Calculated properties

r2SCAN meta-GGA gives a Ga atom (with a share of the trapped electrons; neighbours O at 1.87, 1.90 and 1.97 Å; nearest metal In at 2.65 Å; 1.51 Å from the defect) at an O vacancy (charge 0; the missing O was bonded to 1 In and 2 Ga; nearest metals Ga at 1.5 Å, In at 1.7 Å, Ga at 2.9 Å, In at 3.0 Å and Zn at 3.2 Å) in amorphous multicomponent oxide with In, Ga and Zn cations in a mole ratio of 4:2:3 (remark: such values missed their lab check; a learned potential made the glass) a quadrupole coupling C_Q of ⁷¹Ga of 23.7 MHz and a field-gradient asymmetry η of 0.82. PBE0-D3(BJ) gives the gas-phase reaction Ge(MeCp)2 → Ge(MeCp) + MeCp a shortest Ge-C distance to the leaving ligand in the reactant of 2.345 Å, a longest Ge-C distance to the leaving ligand in the reactant of 2.728 Å, a total Wiberg-Mayer bond order to the leaving ligand of 1.05, a Bader charge on the leaving ligand in the reactant of -0.44 e and an electronic dissociation energy to unrelaxed fragments of 310 kJ/mol.